DFT results

* CaCuSn (P4/nmm), (100) facet, 8.9 Å thick film: DFT-HSE06 density of states N(E) averaged over approximately EF ± 0.2 eV 0.546 states/eV per atom
* Pd4Te (Fdd2): DFT-PBEsol density of states N(E) averaged over approximately EF ± 0.2 eV 0.669 states/eV per atom
* Pt2PdGe4 (R-3m), (11-20) facet, 4.0 Å thick film: DFT-HSE06 density of states N(E) averaged over approximately EF ± 0.2 eV 0.493 states/eV per atom
* Mn3Ga4 (R-3m), (0001) facet, 13.0 Å thick film: HISS density of states N(E) averaged over approximately EF ± 0.2 eV 0.269 states/eV per atom, spin polarization ratio near the Fermi energy -5.54 %, largest on-site spin moment 4.058 μ_B
* ordered CuS0.5Te0.5 (I-42d), (110) facet, 3.9 Å thick film: DFT (LDA) density of states N(E) averaged over approximately EF ± 0.2 eV 0.902 states/eV per atom
* Sr2PtZn (P21/m), (010) facet, 8.8 Å thick film: DFT-r2SCAN density of states N(E) averaged over approximately EF ± 0.2 eV 0.420 states/eV per atom
* Rb2TaF2Br4 (C2/m), (110) facet, 11.9 Å thick film: vdW-DF2 density of states N(E) averaged over approximately EF ± 0.2 eV 0.529 states/eV per atom
* Au3In (Pmmn), (001) facet, 5.1 Å thick film: optB88-vdW density of states N(E) averaged over approximately EF ± 0.2 eV 0.402 states/eV per atom
* CuSnSb (P3m1), (11-20) facet, 10.1 Å thick film: DFT-r2SCAN density of states N(E) averaged over approximately EF ± 0.2 eV 0.333 states/eV per atom
* HfPdCuIn (F-43m), (110) facet, 13.6 Å thick film: WC density of states N(E) averaged over approximately EF ± 0.2 eV 0.563 states/eV per atom
* Ca2PdAu, thin film exposing the (110) face, ~10 Å thick, outermost Ca replaced by Sc: DFT-r2SCAN density of states N(E) averaged over approximately EF ± 0.2 eV 0.780 states/eV per atom
* Ta4FeZn (P4/mcc), (101) surface, 7.8 Å film: DFT (LDA) density of states N(E) averaged over approximately EF ± 0.2 eV 1.134 states/eV per atom
* Pd5Au4Bi (P4/mmm), (110) facet, 4.7 Å thick film: WC density of states N(E) averaged over approximately EF ± 0.2 eV 0.638 states/eV per atom
* NiAu5 (C2/m), (100) facet, 13.1 Å thick film: DFT-PBEsol density of states N(E) averaged over approximately EF ± 0.2 eV 0.557 states/eV per atom
* Ru3Ga2Al (Cmmm): DFT-PBEsol density of states N(E) averaged over approximately EF ± 0.2 eV 0.839 states/eV per atom, Voigt–Reuss–Hill shear modulus 108.8 GPa, Hill-averaged Young's modulus 281.3 GPa, ν (Hill average) 0.293, longitudinal sound speed in the polycrystalline material 6.164 km s⁻¹, vt (polycrystal) 3.334 km s⁻¹
* AuCuZn2 (Pmmn), (100) facet, 6.6 Å thick film: DFT-HSE06 (remark: doubtful) density of states N(E) averaged over approximately EF ± 0.2 eV 0.296 states/eV per atom
* Hf2TiN3 (P21/m), (100) surface, 10.8 Å film: DFT-HSE06 density of states N(E) averaged over approximately EF ± 0.2 eV 0.284 states/eV per atom
* Pd3S2 (R32), (10-11) facet, 8.7 Å thick film: TM density of states N(E) averaged over approximately EF ± 0.2 eV 0.459 states/eV per atom
* Ni4CuAl3 (P4/mmm): DFT (LDA) density of states N(E) averaged over approximately EF ± 0.2 eV 0.468 states/eV per atom
* IrCo4Al5 (Cmmm): DFT-r2SCAN density of states N(E) averaged over approximately EF ± 0.2 eV 0.400 states/eV per atom
* CaHf4Zn5 (P4/mmm), (110) surface, 4.7 Å film: HSEsol density of states N(E) averaged over approximately EF ± 0.2 eV 0.704 states/eV per atom
* Rh3PtAl4 (P4/mmm): optB88-vdW density of states N(E) averaged over approximately EF ± 0.2 eV 0.310 states/eV per atom
* Fe2PdAl2B2 (Cmmm), (100) facet, 5.8 Å thick film: DFT-r2SCAN density of states N(E) averaged over approximately EF ± 0.2 eV 0.440 states/eV per atom, spin polarization ratio near the Fermi energy -28.81 %, largest on-site spin moment 2.192 μ_B
* YMn6Ge6 (P6/mmm), (10-11) surface, 11.6 Å film: DFT-r2SCAN density of states N(E) averaged over approximately EF ± 0.2 eV 0.561 states/eV per atom, spin polarization ratio near the Fermi energy -7.95 %, largest on-site spin moment 3.969 μ_B
* WMo2Si6 (Fmmm), (001) facet, 20.3 Å thick film: DFT-HSE06 density of states N(E) averaged over approximately EF ± 0.2 eV 0.179 states/eV per atom
* Sc5ZrRh4 (P4/mmm), (110) facet, 6.8 Å thick film: r2SCAN+SOC (remark: doubtful) density of states N(E) averaged over approximately EF ± 0.2 eV 0.765 states/eV per atom
* IrPtNi3Al5 (P4mm), (110) facet, 6.2 Å thick film: DFT-HSE06 (remark: doubtful) density of states N(E) averaged over approximately EF ± 0.2 eV 0.295 states/eV per atom
* CoNi2Al2 (I4/mmm), (001) facet, 21.5 Å thick film: r2SCAN+rVV10 density of states N(E) averaged over approximately EF ± 0.2 eV 0.555 states/eV per atom
* rutile MoO2 (P42/mnm), (110) facet, 6.9 Å thick film: DFT-PBEsol density of states N(E) averaged over approximately EF ± 0.2 eV 0.450 states/eV per atom
* Sr3Ga4 (Immm): SOGGA density of states N(E) averaged over approximately EF ± 0.2 eV 0.663 states/eV per atom
* TbPo (Fm-3m): DFT (LDA) density of states N(E) averaged over approximately EF ± 0.2 eV 6.004 states/eV per atom, Fermi velocity averaged over the Fermi surface 0.852 10⁵ m/s, spin polarization ratio near the Fermi energy -83.42 %, largest on-site spin moment 6.529 μ_B
* Ca2AgIn (Fm-3m): DFT (LDA) density of states N(E) averaged over approximately EF ± 0.2 eV 0.652 states/eV per atom, Fermi velocity averaged over the Fermi surface 6.468 10⁵ m/s